{"compound": "Pt8Al (100)", "space_group": "I4/mmm", "system": "film 16.5 angstroms in thickness", "method": "r²SCAN", "density of states within about 0.2 eV of the Fermi level [states/eV per atom]": 0.972}
{"compound": "U2Fe2Sn (100)", "space_group": "P4/mbm", "system": "film 7.2 angstroms in thickness", "method": "LDA", "remark": "doubtful: it includes the strain energy of another functional's geometry", "surface energy [J/m2]": 1.91}
{"compound": "HfZr2MoN4", "space_group": "P3m1", "system": "neutral N interstitial, 32-atom cell, from the pure elements", "method": "PET-OMat-S (machine-learned potential)", "formation energy [eV]": 1.94}
{"compound": "Sc2Ge (101)", "space_group": "P4/nmm", "system": "film 10.6 angstroms in thickness", "method": "HSE", "work function [eV]": 2.43}
{"compound": "Fe4CoSi", "system": "(101) film, about 11 Å thick (on the ordered crystal's own axes), with Ni for the outermost Fe", "method": "HSE", "magnetic moment [μB/atom]": 1.76}
{"compound": "RuCoNi (100)", "space_group": "I4mm", "system": "film 10.2 angstroms in thickness", "method": "HSE", "density of states within about 0.2 eV of the Fermi level [states/eV per atom]": 0.344, "spin polarisation near the Fermi level [%]": -31.67, "largest spin moment on one atom [μB]": 2.325}
{"compound": "FeCoB2", "space_group": "P21/c", "method": "PET-OMat-S (machine-learned potential)", "formation energy [eV/atom]": -0.36}
{"compound": "Sn2TiO4", "space_group": "P42/mbc", "system": "Au_Sn defect, 1-in-8 replacement", "method": "r²SCAN", "lattice constant c [Å]": 5.948, "mean distance from the doped site to its 3 nearest neighbours [Å]": 2.531, "change in volume per atom [%]": -2.633}